[rev-vdW-DF2] NO(ads) on Mo(110): zero-point energy change on adsorption = 0.03 eV, net Bader charge on the adsorbate = -1.42 e, work function change on adsorption (one adsorbate per 1.12 nm²) = 0.13 eV, highest harmonic wavenumber of the adsorbate = 640 cm-1
[rev-vdW-DF2] SiO adsorbed on Ru(10-11): zero-point energy change on adsorption = 0.05 eV, net Bader charge on the adsorbate = -0.16 e, work function change on adsorption (one adsorbate per 0.93 nm²) = -0.03 eV, highest harmonic wavenumber of the adsorbate = 762 cm-1